Simulation summary

Within PET-OMat-S (machine-learned potential), TaVCN (space group P3m1) is found to have an elastic stiffness constant C<sub>44</sub> of 144.1 GPa. Ni<sub>3</sub>Co<sub>3</sub>FeMn (space group P-4m2) (+3.6% biaxial strain in the (001) plane) was studied in PBEsol, where its relative change in the (001) interplanar spacing equals -4.305 %. In<sub>3</sub>P<sub>2</sub>As (space group P3m1) (P3m1 order with 33% unlike pairs) was studied in LDA, where its unit cell dimension a equals 4.161 Å, its c equals 20.54 Å, its theoretical density equals 5.192 g/cm3 and its ⟨d<sub>NN</sub>⟩ equals 2.542 Å. Within PET-MAD-S 1.6 (machine-learned potential), AsNbSe<sub>4</sub> (space group Cmmm) (remark: without LO-TO splitting) is found to have an ω<sub>max</sub>(Γ) of 229 cm-1. Ta4AlC3 (space group P63/mmc) (+2.4% biaxial strain in the (0001) plane) was studied in r²SCAN (remark: doubtful), where its strain energy equals 22.64 meV per atom. Co<sub>3</sub>HfP<sub>2</sub> (space group P6/mmm) was studied in r²SCAN (remark: doubtful: it includes the strain energy of another functional's geometry), where its heat of formation equals -0.63 eV/atom. Within PET-MAD-S 1.6 (machine-learned potential), SiGe (space group P-3m1) is found to have a Voigt–Reuss–Hill shear modulus of 49.93 GPa, a Young's modulus E in the Hill approximation of 123.2 GPa, an elastic stiffness constant C<sub>11</sub> of 148.6 GPa, an elastic stiffness constant C<sub>12</sub> of 49.79 GPa, an elastic stiffness constant C<sub>13</sub> of 30.29 GPa and an elastic stiffness constant C<sub>33</sub> of 174.6 GPa. Sn<sub>2</sub>PtPd<sub>5</sub> (space group Pmm2) (at 2.5 GPa) was studied in PBE, where its density of states at the Fermi energy equals 0.401 states/eV per atom.